DFT results

compound & space group & system & lab value & functional & remark & result \\
\hline
hexagonal Th2OsTe & P63/mmc & - & - & DFT-PBE & - & formation enthalpy -0.83 eV per atom \\
Ta2WC2 & I4/mmm & - & - & DFT-r2SCAN & - & mean atomic volume 12.3 Å3/atom \\
Li4Cu3Cr6Se12 & P1 & - & - & r2SCAN+rVV10 & - & largest local moment 3.50 Bohr magnetons; saturation magnetization 0.49 T; absolute value of the spin polarization at E_F 100 %; lowest energy among non-FM spin configurations, referenced to FM 13 meV per magnetic atom \\
rhombohedral ZrAl3C3 & R3m & - & - & DFT-r2SCAN & - & mean atomic volume 11.7 Å3/atom \\
tetragonal BaNi2F6 & P4/mmm & - & - & r2SCAN linear response, Monte Carlo & - & antiferromagnetic ordering temperature T_N from linear-response exchange parameters 252 K \\
orthorhombic caesium nitrite & Amm2 & - & - & r2SCAN+rVV10 & - & magnetization M 0.00 Bohr magnetons per atom \\
rhombohedral TiCu4Te2 & R-3m & - & - & rev-vdW-DF2 & - & magnetization M 0.14 Bohr magnetons per atom \\
TaBeBC & P-3m1 & - & - & DFT-PBE & - & magnetization M 0.00 Bohr magnetons per atom \\
hexagonal barium digermanide & P63/mmc & - & BaGe2 (orthorhombic BaSi2 type, Pnma): density = 5.14 g/cm³ & DFT-r2SCAN & - & mass density 5.64 g/cm3; formation energy with respect to competing phases 44 meV atom⁻¹; E_coh 3.85 eV per atom; D(E_F) 0.20 per eV per atom \\
MgIn2S4 & Fd-3m & - & - & DFT-r2SCAN & - & magnetization M 0.00 Bohr magnetons per atom \\
orthorhombic AgMg2AlS4 & Pmn21 & - & - & HSEsol & - & calculated E_g (direct) 3.81 eV; mass density 2.99 g/cm3; formation energy with respect to competing phases 21 meV atom⁻¹ \\
ZrV2B2 & Cmmm & - & - & DFT-PBE & - & calculated band gap 0.00 eV \\
hexagonal LiVCl3 & P63/mmc & - & - & DFT-PBE & - & mass density 1.90 g/cm3; formation energy with respect to competing phases 88 meV atom⁻¹; E_coh 3.65 eV per atom \\
hexagonal LiBeP & P63mc & - & - & LAK & - & calculated E_g (direct) 2.42 eV \\
CaIr4Be2Zn2 & I4/mmm & - & - & DFT-r2SCAN & - & rigidity modulus 62.5 GPa; Young's modulus 165 GPa \\
monoclinic NaMnVBr6 & C2 & - & - & r2SCAN+U+rVV10 & the magnetic order is undecided & largest local moment 4.56 Bohr magnetons; saturation magnetization 0.33 T; lowest energy among non-FM spin configurations, referenced to FM 0.0 meV per magnetic atom \\
rhombohedral LaRh3 & R-3m & - & - & DFT-r2SCAN & - & mass density 10.28 g/cm3; formation energy with respect to competing phases -1 meV atom⁻¹; E_coh 5.61 eV per atom; D(E_F) 0.99 per eV per atom \\
hexagonal Li7O2N & P63/mmc & - & - & DFT-r2SCAN & - & mean atomic volume 8.2 Å3/atom \\
orthorhombic Cs2RbHgF5 & Ima2 & - & - & DFT-HSE06 & - & calculated band gap 3.67 eV \\
LaFe2Ni3 & Cmmm & - & - & DFT-r2SCAN & - & mean atomic volume 14.9 Å3/atom \\
monoclinic La8(CN2)11I2 & C2/m & - & - & r2SCAN+rVV10 & - & formation enthalpy -0.99 eV per atom \\
monoclinic SbAsTe2I2 & Cm & - & - & r2SCAN+rVV10 & - & formation enthalpy -0.19 eV per atom \\
Li2YPd2As2 & R-3m & - & - & DFT-r2SCAN & - & mean atomic volume 17.1 Å3/atom \\
LiIr2Al & Fm-3m & - & - & DFT-r2SCAN & - & mean atomic volume 12.7 Å3/atom \\
tetragonal chromium antimonate & P-421m & - & - & r2SCAN+U+rVV10 & - & magnetization M 0.00 Bohr magnetons per atom \\
orthorhombic LiMn2O3 & Immm & transition: Néel & - & DFT-r2SCAN & - & energy cost of spin disorder 102 meV per spin; fraction of the local moment magnitude retained in the spin-disordered state 99 %; pressure difference Δp (magnetically disordered minus ordered) -0.2 GPa \\
monoclinic NaH2P3O6F6 & C2/c & - & - & r2SCAN+rVV10 & - & mean atomic volume 13.3 Å3/atom \\
tetragonal rhodium orthovanadate & I41md & - & - & DD-r2SCANH with spin-orbit coupling & - & calculated band gap 0.81 eV \\
KAu2SbP2 & C2/c & temperature: 300 & - & Boltzmann equation in PET-MAD, on a structure that the potential relaxed and DFT didn't & - & average phonon thermal conductivity at 300 K from Boltzmann transport with an ML potential 0.96 W m-1 K-1; κ_L along the highest-κ_L direction (BTE, MLIP, 300 K) 1.49 W m-1 K-1; lowest principal lattice thermal conductivity (LTC) at 300 K from a phonon BTE calculation with a machine learning potential (MLP) 0.49 W m-1 K-1; ratio of maximum to minimum directional lattice thermal conductivity at 300 K from the Boltzmann transport equation with a machine learning interatomic potential 3.04; κ_L,avg (300 K, isotopically pure, BTE, MLIP) 0.97 W m-1 K-1; MLIP-predicted mean relative line width of the phonon modes at 300 K from the Peierls-Boltzmann equation 4.2 % \\
tetragonal Rh2CoGe & I4/mmm & - & - & DFT-r2SCAN & - & magnetization M 0.71 Bohr magnetons per atom \\
tetragonal Fe2ReO6 & P42/mnm & element: Fe & - & PBEsol+U+V (U and V by linear response) & - & PBEsol+U+V max. site moment 3.87 Bohr magnetons \\
monoclinic K2Co(SeO3)2 & C2/m & - & - & r2SCAN+U & - & mass density 3.47 g/cm3; formation energy with respect to competing phases 112 meV atom⁻¹ \\